## Sb$_2$Te$_3$, struck Te lattice atom, tetradymite structure, recoil atom with 6 Sb bonds, 140-atom supercell at 0 K, r2SCAN+rVV10 equilibrium lattice, kicked along [0.61 -1 0.39 -0.08], 37° off the nearest bond, line of flight 1.6 Å from the Te atom 4.0 Å ahead, one trajectory, recoil energy 20.6 eV
r²SCAN molecular dynamics results
PKA displacement at t = 7.03 fs: 0.39 Å
PKA displacement at t = 11.11 fs: 0.62 Å
PKA displacement at t = 17.35 fs: 0.95 Å
PKA displacement at t = 23.87 fs: 1.29 Å
PKA displacement at t = 35.93 fs: 1.84 Å
PKA displacement at t = 52.87 fs: 2.47 Å